## V_O–2H complex near the o-Hf0.5Zr0.5O2(100)/a-SiO2 interface, d = 5.9 Å from interface 1, in the o-Hf0.5Zr0.5O2 region
HSE06 hybrid DFT results
remark: one site in one model; the passivant doesn't stay bonded at the defect; not checked against measurements
binding energy (positive if bound) relative to 2 separate atoms of interstitial H 6.2 Å into the orthorhombic Hf0.5Zr0.5O2 (Fermi level at the VBM of orthorhombic Hf0.5Zr0.5O2): -0.24 eV